Computed values

We ran DFT (r2SCAN) on monoclinic In₂AlGa₃P₄As₂ (space group C2, #5) and found that its polycrystalline longitudinal sound velocity is 5.478 km s⁻¹, its aggregate shear-wave velocity V_S is 3.124 km s⁻¹ and its elastic Debye temperature θ_D is 364.3 K.